Computed values

crystal & space group & system & method & remark & result \\
\hline
Ga$_{2}$Na$_{2}$S$_{2}$SeTe & Pm, monoclinic & - & PBEsol+D3(BJ) & doubtful: it includes the strain energy of another functional's geometry & E$_{form}$ -0.65 eV per atom \\
intermetallic FePt$_{2}$Ni & P4/mmm, tetragonal & -2.25% uniaxial strain along [001] & HSEsol & - & minimum optical phonon frequency ω$_{min}$ at the Γ point (imaginary modes negative) 115.1 cm-1 \\
Ca4MgTe5 & Immm & +1% biaxial strain in the (001) plane & DFT (r2SCAN) & - & cell parameter a 4.485 Å; cell parameter along the b axis 6.392 Å; c 22.12 Å; density ρ 4.308 g cm⁻³; mean nearest-neighbour distance 3.124 Å; min. Mg–1NN distance 3.037 Å \\
Sc$_{2}$HfInC (scandium hafnium indium carbide) & P4/mmm, tetragonal & +1% uniaxial strain along [110] & hybrid DFT (HSE06) & - & volume per atom 18.6 Å3/atom \\
AlAs$_{3}$Ga$_{3}$P & Amm2, orthorhombic & - & hybrid DFT (HSE06) & - & calculated minimum vertical band gap 1.730 eV \\
K$_{2}$YBiS$_{4}$ (potassium yttrium bismuth sulfide) & P2/m, monoclinic & +1.5% uniaxial strain along [100] & hybrid DFT (HSE06) & - & d$_{max}$ from Y to its first coordination shell 2.781 Å; avg. transverse strain ε$_{T}$ -0.376 % \\
intermetallic ScAl$_{3}$Ir$_{4}$ & Im$\bar{3}$m, cubic & - & PET-OMAD-S (machine-learned potential) & - & volume per atom 14.0 Å3/atom \\
SrGeSO6 & P312 & - & DFT (PBEsol) & - & volume per atom 11.7 Å3/atom \\
Sc$_{3}$TiN$_{4}$ (scandium titanium nitride) & Cmmm, orthorhombic & - & DFT (PBEsol) & - & E$_{form}$ -2.05 eV per atom \\
intermetallic Ti$_{6}$HfAl & P$\bar{6}$m2, hexagonal & - & PET-OMat-S (machine-learned potential) & - & minimum optical phonon frequency ω$_{min}$ at the Γ point (imaginary modes negative) 57.36 cm-1 \\
GaAlNSb & P-4m2 & - & PET-OMat-S (machine-learned potential) & - & volume per atom 18.8 Å3/atom \\
AlCa$_{2}$GaO$_{10}$Sb$_{2}$ & C2, monoclinic & - & DFT (r2SCAN) & - & static dielectric constant κ 11.8 \\